Computed values

| formula | space group | case | functional | remark | result | lab value |
|---|---|---|---|---|---|---|
| Ba2ScNbSe6 | Fm-3m | - | MACE-MPA-0 (machine-learned potential) | - | Hill-averaged shear modulus G_H 14.55 GPa; Hill-averaged Young's modulus 39.57 GPa; elastic constant C11 79.95 GPa; elastic constant C12 30.60 GPa; elastic constant C44 10.07 GPa; VRH Poisson's ratio 0.360 | - |
| B2NP | P-6m2 | - | DFT-LDA | doubtful | Hill-averaged shear modulus G_H 48.41 GPa; Hill-averaged Young's modulus 124.8 GPa; elastic constant C11 479.1 GPa; elastic constant C12 249.2 GPa; elastic constant C13 1.75 GPa; elastic constant C33 33.39 GPa | - |
| CdCl2 | R-3m | - | rVV10 | - | Hill-averaged shear modulus G_H 11.02 GPa; Hill-averaged Young's modulus 28.83 GPa; elastic constant C11 56.26 GPa; elastic constant C12 23.05 GPa; elastic constant C13 14.19 GPa | - |
| Y4As2S3 | P-6m2 | - | PET-MAD-S 1.6+D3(BJ) (machine-learned potential) | - | Hill-averaged shear modulus G_H 35.60 GPa; Hill-averaged Young's modulus 91.44 GPa; elastic constant C11 125.1 GPa; elastic constant C12 60.78 GPa; elastic constant C13 31.26 GPa; elastic constant C33 139.2 GPa | - |
| CdMnTe2 | P-4m2 | - | MACE-MPA-0 (machine-learned potential) | - | Hill-averaged shear modulus G_H 12.78 GPa; Hill-averaged Young's modulus 34.42 GPa; VRH Poisson's ratio 0.347; polycrystalline longitudinal elastic wave velocity v_l 3.290 km/s; polycrystalline shear wave velocity 1.593 km/s; Debye temperature from elastic constants 163.2 K | - |
| MgCd2ZnO4 | R3m | - | SevenNet-0 (machine-learned potential) | - | Hill-averaged shear modulus G_H 26.94 GPa; Hill-averaged Young's modulus 74.25 GPa; elastic constant C11 141.3 GPa; elastic constant C12 73.89 GPa; elastic constant C13 75.64 GPa; elastic constant C33 190.7 GPa | - |
| Mg2Zn5O7 | R3m | - | rigid-ion Morse (force field) | - | Hill-averaged shear modulus G_H 35.48 GPa; Hill-averaged Young's modulus 98.25 GPa; elastic constant C11 212.4 GPa; elastic constant C12 115.7 GPa; elastic constant C13 98.16 GPa; elastic constant C33 229.7 GPa | - |
| Cd3ZnSeTe3 | R3m | - | PET-MAD-S 1.6 (machine-learned potential) | - | Hill-averaged shear modulus G_H 13.93 GPa; Hill-averaged Young's modulus 37.58 GPa; elastic constant C11 64.38 GPa; elastic constant C12 30.20 GPa; elastic constant C13 27.38 GPa; elastic constant C33 75.10 GPa | - |
| In2NP | P-4m2 | - | DFT (PBEsol) | - | Hill-averaged shear modulus G_H 35.34 GPa; Hill-averaged Young's modulus 93.91 GPa; elastic constant C11 151.8 GPa; elastic constant C12 49.83 GPa; elastic constant C13 75.52 GPa; elastic constant C33 116.8 GPa | - |
| ZnGaAlO4 | Imma | - | MACE-MPA-0+D3(BJ) (machine-learned potential) | - | Hill-averaged shear modulus G_H 85.22 GPa; Hill-averaged Young's modulus 221.9 GPa; VRH Poisson's ratio 0.302; polycrystalline longitudinal elastic wave velocity v_l 7.519 km/s; polycrystalline shear wave velocity 4.006 km/s; Debye temperature from elastic constants 616.4 K | - |
| rhombohedral Sb | R-3m | - | DFT (PBEsol) | - | Hill-averaged shear modulus G_H 29.29 GPa; Hill-averaged Young's modulus 72.07 GPa; VRH Poisson's ratio 0.231; polycrystalline longitudinal elastic wave velocity v_l 3.514 km/s; polycrystalline shear wave velocity 2.080 km/s; Debye temperature from elastic constants 221.1 K | shear modulus = 19 GPa, Young's modulus = 77.9 GPa (298 K), Poisson's ratio = 0.33 (293 K), longitudinal speed of sound = 3140 m/s (rhombohedral, 293 K), transverse speed of sound = 1800 m/s (α-As type), Debye temperature = 211 K (rhombohedral) |
| Al2AsSb | P3m1 | - | PET-MAD-S 1.6 (machine-learned potential) | - | Hill-averaged shear modulus G_H 32.12 GPa; Hill-averaged Young's modulus 81.48 GPa; elastic constant C11 103.3 GPa; elastic constant C12 39.84 GPa; elastic constant C13 28.70 GPa; elastic constant C33 127.0 GPa | - |
| Mg2Pb | Fm-3m | - | AM05 | - | Hill-averaged shear modulus G_H 19.96 GPa; Hill-averaged Young's modulus 50.63 GPa; elastic constant C11 59.46 GPa; elastic constant C12 24.95 GPa; elastic constant C44 21.99 GPa; VRH Poisson's ratio 0.269 | shear modulus = 28.3 GPa, Young's modulus = 68.2 GPa, C11 = 71.7 GPa, C12 = 22.1 GPa, C44 = 30.9 GPa, Poisson's ratio = 0.21 |
| InBAsBi | R3m | - | PET-MAD-S 1.6 (machine-learned potential) | - | Hill-averaged shear modulus G_H 36.32 GPa; Hill-averaged Young's modulus 90.44 GPa; elastic constant C11 104.2 GPa; elastic constant C12 32.96 GPa; elastic constant C13 29.69 GPa; elastic constant C33 143.4 GPa | - |
| In3GaSb4 | P3m1 | - | PET-OMAD-S (machine-learned potential) | - | Hill-averaged shear modulus G_H 20.07 GPa; Hill-averaged Young's modulus 52.01 GPa; elastic constant C11 69.72 GPa; elastic constant C12 31.74 GPa; elastic constant C13 23.36 GPa; elastic constant C33 85.00 GPa | - |
| MgBe2As2 | P-3m1 | on the lattice of MgBe2P2 | CHGNet 0.3.0 (machine-learned potential) | - | Hill-averaged shear modulus G_H 12.21 GPa; Hill-averaged Young's modulus 35.12 GPa; elastic constant C11 112.4 GPa; elastic constant C12 93.21 GPa; elastic constant C13 83.07 GPa; elastic constant C33 111.3 GPa | - |